First-principles data

DFT-PBEsol predicts that randomly distributed substitutional Mo on Rh sites in cubic rhodium metal (Rh) (space group Fm3̄m) (5.8 defects per 100 lattice sites) has a typical nearest-neighbour Mo–Mo separation of 3.44 angstrom, a typical nearest-neighbor distance from Mo to Rh of 2.62 angstrom and a typical nearest-neighbour Rh–Rh separation of 2.65 angstrom.